| Formula | Symmetry | Theory | Remark | Mixing energy relative to SrSiS3 and SrGeS3 in the Pm-3m structure [meV atom⁻¹] |
|---|---|---|---|---|
| Sr2SiGeS6 | Fm-3m | SevenNet-l3i5 (machine-learned potential) | doubtful: the cell and its end members may not have kept one structure | -29.66 |